Computed values

| Crystal | Case | Theory | Remark | Result |
|---|---|---|---|---|
| gas-phase reaction BiEt3 → BiHEt2 + C2H4 | - | r2SCAN-D4//PBE0-D3(BJ) | not checked against measurements | ΔrH(298 K) 109.5 kJ mol⁻¹ |
| amorphous In-Ga mixed oxide with a molar In-to-Ga ratio of 1:1 | Ga atom (with a share of the trapped electrons; neighbours O at 1.84 and 1.86 Å; nearest metal In at 2.76 Å; 2.09 Å from the defect) at an O vacancy holding one H (charge -1; as H on metal; the missing O was bonded to 1 In and 2 Ga; nearest metals Ga at 1.9 Å, Ga at 2.1 Å, In at 2.2 Å, In at 3.5 Å and Ga at 3.7 Å) | r2SCAN ΔSCF | not checked against measurements; a learned potential made the glass; metals trap two of the electrons, and in HSE06 such forms are almost never as stable as charge +1; without the cell's charged background, about 0.2 eV higher per unit of positive charge | XPS chemical shift ΔE_b of the Ga 2p level relative to its mean in the defect-free film -0.41 eV |